interstitial O in a non-crystalline In-Ga-Zn mixed oxide (In:Ga:Zn = 4:1:1 by moles of metal) (at a site where it rests at charge 0 as a peroxide ion, with O bonded to Ga at 1.89 Å, In at 2.26 Å, and O bonded to Zn at 1.98 Å, In at 2.21 Å, Ga at 2.21 Å) was studied in DD-PBE0 (remark: a learned potential made the glass; not checked against measurements, and a related check on crystals missed; a single hole may be bound too weakly; one site in one model; includes a lasting rearrangement of the glass), where its effective correlation energy U_eff equals 0.20 eV.
the aqueous equilibrium [Cu(H2O)6]²⁺ + C6H5O⁻ ⇌ [Cu(C6H5O)(H2O)5]⁺ + H2O (ligand, in any protonation state: phenolate) was studied in r2SCAN-D4/SMD//B3LYP-D4 with 12 explicit outer waters (remark: the same calculation in ωB97M-V/SMD missed its lab check; the method's mean absolute error on like measurements is 1.9 log units), where its base-10 logarithm of the binding constant K at 25 °C equals 4.8.
tetragonal (P42/nmc) ZrO2 with Gd on 3.12% of the cation sites and Nb on 3.12% of the cation sites (stress-free, one quasi-random Zr30GdNbO64 cell) was studied in PBEsol (remark: not checked against measurements), where its short lattice constant of the pseudocubic cell equals 5.075 Å, its second-longest pseudocubic lattice parameter equals 5.081 Å and its longest pseudocubic lattice constant equals 5.187 Å.
Interstitial O in β-Si3N4 [P63/m] (net spin 0 μB at charge 0 and 1 μB at charge -1) was studied in DD-r2SCAN (remark: a lower electronic state was found; one charge is never the lowest (negative U); such values missed their lab check), where its vertical photoionisation energy for electron release from charge state -1 equals 6.92 eV and its E_opt (vertical), hole photoionization to the valence band from charge 0 equals 6.94 eV.
Within ωB97X-D3(BJ), gaseous InCl2(NiPr2)⁺ (doublet, cation of: dichloro(diisopropylamido)indium) is found to have a distance between the central In atom and a coordinating Cl atom of 2.257 Å, a r(In-N) of 2.142 Å, a Cl-In-Cl bond angle of 137 deg and a Cl–In–N valence angle of 112 deg.
Within r2SCAN-D4//ωB97X-D3(BJ), dissociative electron ionisation of isolated Hf(OH)3 (products: Hf(OH)2, OH⁺, 2 e⁻) (remark: not checked against measurements) is found to have a thermochemical reaction threshold ΔE(0 K) of 18.85 eV.
Within B2GP-PLYP-D3(BJ)//ωB97X-D3(BJ), the gas-phase dissociative ionization e⁻ + RuHCl2 → RuHCl + Cl⁺ + 2 e⁻ (remark: not checked against measurements; a ground state's spin is unsure) is found to have a thermochemical reaction threshold ΔE(0 K) of 16.73 eV.
loss of a C atom from CNH* to the Si-terminated CoSi2(111) surface, leaving NH* + C* was studied in harmonic transition-state theory on r2SCAN+rVV10//rev-vdW-DF2 (remark: the same calculation in rev-vdW-DF2 missed its lab check on barriers; the surface itself rearranges), where its 200 °C forward rate constant, log10(k/s⁻¹) equals -6.4, its 300 °C forward rate constant, log10(k/s⁻¹) equals -3.4, its 400 °C forward rate constant, log10(k/s⁻¹) equals -1.3 and its lg(k_rev/s⁻¹) at 300 °C, site-normalised, unit coverages equals 8.7.
Within r2SCAN+rVV10, the reaction HfCl4 → HfCl3* + Cl* at a full inhibitor layer of ethanethiol (bound by EtSH → C2H5S* + ½ H2; 6.1 per nm²), less one molecule per cell, on clean W(110) (1.48 nm² surface unit cell) (remark: not checked against measurements) is found to have a reaction energy to the adsorbed products, relative to the separated reactants of -1.64 eV.
Within optB88-vdW//rev-vdW-DF2, C2H5* → CH3* + CH2* on Al/Co-terminated CoAl(110) (remark: not checked against measurements) is found to have a surface reaction energy ΔE, each adsorbate in its own cell of 0.13 eV.
an isolated pair of neutral K and Ga atoms (lowest electronic state found, the interaction energy over the bare nuclei's repulsion) was studied in scalar-relativistic r2SCAN (remark: not checked against measurements), where its screening function at r = 1.8 Å equals 0.00104, its screening function at r = 2 Å equals 0.000556, its screening function at r = 2.2 Å equals 0.000253, its screening function at r = 2.4 Å equals 6.6e-05, its screening function at r = 2.6 Å equals -3.97e-05 and its screening function at r = 2.8 Å equals -0.000142.
Within r2SCAN, a Ga atom (bonded to 5 O; to 4 O without the defect; 3.01 Å from the defect) at an O vacancy holding two H (charge +2; as one H on metal and a hydroxyl; the missing O was bonded to 3 In and 1 Ga; nearest metals Ga at 1.7 Å, In at 2.3 Å, In at 2.6 Å, In at 2.9 Å and In at 3.3 Å) in amorphous In-Ga-Zn oxide (In:Ga:Zn = 3:1:1) (remark: not checked against measurements; a learned potential made the glass; without the cell's charged background, about 0.2 eV higher per unit of positive charge; with the core hole its sign may differ) is found to have a Ga 1s binding energy shift without final-state effects, relative to the Ga average in the defect-free film of 0.38 eV and a defect-induced initial-state shift in the Ga 1s binding energy of the same atom of 0.05 eV.
the reaction MoO2Cl2(g) + 5 SiH3Cl(g) → MoSi2(s) + SiCl2(g) + 2 SiO(g) + 5 H2(g) + 5 HCl(g) was studied in rev-vdW-DF2 (remark: this method missed its lab check, putting depositions too far uphill), where its reaction energy from total electronic energies equals 4.89 eV, its Gibbs free energy of reaction at 200 °C and 1 bar partial pressure of each gas equals 0.57 eV, its Gibbs free energy of reaction at 300 °C and 1 bar partial pressure of each gas equals -0.25 eV and its Gibbs free energy of reaction at 400 °C and 1 bar partial pressure of each gas equals -1.08 eV.
Within r2SCAN on r2SCAN+rVV10 geometries, a C atom (in C2H5S; bonded to 3 H and C) of reacted EtSH (split into C2H5S (on Zn) and H (on O)) on hydroxylated wurtzite ZnO(0001), with 5.6 bridging OH per nm² (coverage 0.92 per nm²) (remark: the slab has an unscreened polarization field; other products may be lower) is found to have a ground-state partial charge on C from Bader analysis of 0.05 e, a q_Bader(C) with the core hole (hole charge included) of -1.10 e and an increase in the adsorbate's Bader electron population with the core hole (an overestimate of the charge transfer) of 0.15.
Within r2SCAN+rVV10, one gold atom on an unsupported 1H-phase MoTe2 monolayer with one tellurium vacancy on the upper side (remark: this method missed its lab check) is found to have an Eb at the lowest-energy site, relative to the free atom (positive = bound) of 3.94 eV, an ETS − E_free atom for penetration through the sheet of -0.54 eV, an energy relative to bulk Au at its deepest site of -0.12 eV, an energy relative to bulk Au at the transition state for passing through of 3.28 eV, an energy of the lowest-energy site referenced to the adatom on the pristine sheet of -2.55 eV and an energy at the through-sheet saddle point with respect to an adatom on the defect-free sheet of 0.86 eV.
Within r2SCAN+rVV10, Si2H6 adsorbed on bare Ni(111) (coverage 1.20 per nm², intact) (remark: this method missed its lab check; partly dissociated, with a bond stretched by over 18%; at best metastable, as a reacted form is lower in r2SCAN+rVV10) is found to have an E_slab+ads − E_slab − E_ads,free of -3.82 eV.
An O atom (neighbours Ga at 1.84 Å (which has 4 O), In at 2.09 Å (5 O), In at 2.16 Å (6 O)) in amorphous In-Ga-Zn oxide (In:Ga:Zn = 1:3:2) (defect-free, quenched sample 3, 1 eV broadening, energy scale calibrated to ZnO's measured peak) was studied in r2SCAN with a full core hole (remark: not checked against measurements; a learned potential made the glass), where its maximum cross-section σ_max of the 1st of 6 O K-edge absorption peaks equals 0.81 Mb, its O K-edge absorption cross section at the 2nd of 6 peaks equals 0.78 Mb, its O K-edge XANES intensity at the top of peak 3 of 6 (as a cross section) equals 0.81 Mb, its photoabsorption cross-section σ at O K-edge peak 4 of 6 equals 0.83 Mb, its photoabsorption cross-section σ at O K-edge peak 5 of 6 equals 0.49 Mb and its photoabsorption cross-section σ at O K-edge peak 6 of 6 equals 0.38 Mb.
Within HSE06 + Boltzmann transport with a constant mean free path, cubic Laves phase LaIr2 (cell and coordinates from the r²SCAN meta-GGA) (remark: not checked against measurements) is found to have an orbital contribution to the transverse MR ratio (3-axis avg., B·λ = 100 T·nm) of 2.7 %, an orbital contribution to the transverse MR ratio (3-axis avg., B·λ = 1000 T·nm) of 58 %, a longitudinal orbital MR (three-axis average, field × mean free path = 100 T nm) of 0.73 % and a longitudinal orbital MR (three-axis average, field × mean free path = 1000 T nm) of 10 %.
The reaction SiH4(g) → SiH3* + H* (dissociative adsorption; SiH3 goes to the Ge atom and H to the Si atom) at the two atoms of one dimer (bare Si and bare Ge) on otherwise hydrogen-terminated Si(001) 2x1 surface (surface cell area 2.36 nm²) was studied in r2SCAN+rVV10, where its Si-Ge internuclear distance across the new bond in the optimized product structure equals 2.37 Å and its H-Si internuclear distance across the new bond in the optimized product structure equals 1.49 Å.
Within r2SCAN-D4//PBE0-D3(BJ), the gas-phase reaction Fe(CO)4(PEt3) → Fe(CO)4 + PEt3 (remark: this method missed its lab check; a ground state's spin is unsure) is found to have a bond dissociation energy at 298 K (as an enthalpy) of 235.2 kJ/mol.
Mo(NH3)F6 on Mo/N-terminated β-Mo2N(001) was studied in RPBE//rev-vdW-DF2 (remark: the same calculation in rev-vdW-DF2 missed its lab check), where its formation energy taking Mo(s), HF(g), NH3(g) and H2(g) as the reference states equals -4.61 eV.
the gas-phase reaction Ir(C5Me5)(cod) + NH3 → Ir(NH2)(cod) + C5Me5H (cod: 1,5-cyclooctadiene) was studied in r2SCAN-D4//PBE0-D3(BJ) (remark: not checked against measurements; the saddle lies below the separated products; the functionals disagree widely; the barrier from the reactants' complex may be much higher), where its ΔH‡ (298 K), one step, relative to separated reactants equals 145.2 kJ/mol.
Within PBEsol on r2SCAN geometries, an extra Mo atom in amorphous W4N (relaxed from the largest voids, mean over sites) (remark: not checked against measurements; a learned potential made the glass) is found to have an insertion energy relative to bulk Mo of 0.81 eV.
Within r2SCAN on HSE06 geometries, the Vac_Zn–Hf_In center in InGaZnO4 [P2/m] (Ga and Zn ordered in rows, charge 0, spin 1/2, on the In site with 6 O at a mean 2.19 Å, about C1 symmetry, nucleus: Ga with 4 O at 1.84 to 1.88 Å, 2.42 Å from the atom with the most spin) (remark: this charge is never the stable one; the isotropic part lacks core polarization; in a test radical the isotropic part was over 25% off the all-electron value) is found to have an A_iso(⁶⁹Ga) of -55.7 MHz and an axial hyperfine coupling constant b of ⁶⁹Ga (with A∥ = a + 2b) of 1.00 MHz.
AlO/RuAl(100) (Al-terminated) was studied in rev-vdW-DF2, where its net Bader charge of the adsorbate equals -1.19 e, its work-function difference between the surface with and without the adsorbate, one adsorbate per 1.07 nm² equals 0.44 eV and its highest-frequency harmonic mode of the adsorbate equals 569 cm^-1.
the gas-phase reaction TaCl5(OH2) → TaCl5 + H2O was studied in ωB97M-V//PBE0-D3(BJ) (remark: not checked against measurements), where its bond dissociation energy at 298 K (as an enthalpy) equals 72.8 kJ/mol, its ΔGr at 298 K and 1 bar equals 34 kJ/mol, its ΔGr at 500 K and 1 bar equals 9 kJ/mol and its ΔGr at 700 K and 1 bar equals -16 kJ/mol.
The reaction Ru(tmm)(CO)3 → Ru(tmm)(CO)2* + CO* (Ru(tmm)(CO)3 = tricarbonyl(trimethylenemethane)ruthenium) at a full inhibitor layer of trimethoxy(propyl)silane (bound by Si(nPr)(OMe)3 → SiC5H13O2* + CH3O*; 1.7 per nm²) on clean TiN (100) facet (supercell area 1.78 nm², p_gas = 10 Pa) was studied in transition-state theory on rev-vdW-DF2//r2SCAN+rVV10 (remark: not checked against measurements; its electronic state is in doubt; no saddle was found; the product can fall back, so it assumes a further step that takes 1 s; the products lie above the transition state; with estimated vibrations), where its base-10 logarithm of the per-site net rate in s⁻¹ at 150 °C, assuming no competing reactions equals -18.1, its base-10 logarithm of the per-site net rate in s⁻¹ at 250 °C, assuming no competing reactions equals -17.3 and its base-10 logarithm of the per-site net rate in s⁻¹ at 350 °C, assuming no competing reactions equals -16.6.
Within PBEsol ΔSCF on r2SCAN+rVV10 geometries, an S atom (in Br2HHfS; bonded to H and Hf; accepting an H bond from O) of the adsorbed product of the step O-HfBr3* + H2S → O-HfBr2(SH)* + HBr (earlier: HfBr4 binds at O-H and loses Br as HBr) on OH-terminated α-cristobalite SiO2(101) bearing 4.9 single Si–OH groups per square nanometer (0.61 nm⁻² coverage) (remark: its lab check passed, but had no case like this; the product may have lower forms) is found to have a binding energy Eb of the sulfur 2p3/2 level with respect to the vacuum level of the surface without adsorbates (calibrated to one measured line) of 167.94 eV.
Within r2SCAN ΔSCF, an O atom (bonded to 3 W at 2.00 to 2.12 Å; 1.1 Å outside the electrode's outer plane) in a stack of W(110)/a-SiO2/W(110) stack with 1.8 extra O atoms per nm² (remark: atoms' shifts narrowly missed their lab check; one small model of the interface; the stack has a lower, rebuilt form; the oxide's binding energies are probably too high) is found to have a Fermi-level-referenced O 1s binding energy (calibrated with one measured line) of 530.56 eV.
N substituting for O at the 180° domain wall on (010) in ferroelectric orthorhombic (Pca2_1) HfO2 (with the tetragonal pattern reversed and the polar layers in register, which is locally Pbca, at +1% biaxial strain across the polar axis, charge -1, defect at (0.25, 0.75, 0.25) of the non-polar parent's cell, 3-fold O site, one defect per 53 Å² of wall) was studied in r2SCAN+rVV10, where its shortest bond length of N at its most favourable position at the domain wall equals 2.01 Å, its q_Bader(N) at the most stable domain-wall site equals -1.71 e, its distance from N to its nearest bonded neighbor in the preferred domain equals 2.00 Å and its Bader charge on N in the energetically favoured domain equals -1.71 e.
Within r2SCAN+rVV10, the removal of one surface atom as LaF3(g) on hydroxylated (0001) face of hexagonal-phase La2O3 in a rearranged configuration with OH, after exchanging 2.5 OH per square nanometer for fluorine (surface unit cell of 1.20 nm²) (remark: not checked against measurements; an upper bound) is found to have a removal energy of the most easily removed site found, with surface species providing any ligands of 6.45 eV.
Within r2SCAN, the Σ15 (5-12)[11-2] symmetric tilt grain boundary in L12 Al3Sc (remark: not checked against measurements) is found to have a γGB of 1.057 J/m^2 and an excess volume per unit area of 0.44 Å.